Simulation summary

Q: What does r2SCAN+rVV10 give for a surface Hf atom (bonded to 3 O and 3 F, and to Cl of the adsorbate; 2.7 Å below the adsorbate-free surface's top heavy atom) beside intact adsorbed TaCl5 on amorphous HfO2 with 6.7 F atoms/nm² (coverage 0.84 per nm²) (remark: one small patch, and a learned potential made the glass; the surface is metastable, as it has a lower form)?
A: The shortest Hf–O bond is 1.95 Å, the longest Hf–O bond length is 2.03 Å, the shortest Hf–F bond is 2.19 Å, the longest Hf–F bond length is 2.23 Å and the Hf–Cl bond length to the adsorbate is 2.75 Å.